Calculated properties

[DFT (r2SCAN)] amorphous InGaZnO4 of low density (5.53 g/cm³), In atom (bonded to 5 O; to 6 O without the defect; 2.74 Å from the defect) at an O vacancy holding one H (charge -1; as H on metal; the missing O was bonded to 4 In; nearest metals In at 1.9 Å, In at 2.0 Å, In at 2.5 Å, In at 2.7 Å and Ga at 3.6 Å) (remark: such values missed their lab check, which had only other elements; a learned potential made the glass; metals trap two of the electrons, and in HSE06 such forms are almost never as stable as charge +1; includes a lasting rearrangement of the glass): ¹¹⁵In nuclear quadrupole coupling constant (C_Q) = 223 MHz, electric field gradient asymmetry parameter = 0.58